With RPBE, we obtain for Mg2SnGeO6 (space group R3) (under +0.75% shear between [0001] and [11-20]) a calculated bandgap of 3.02 eV.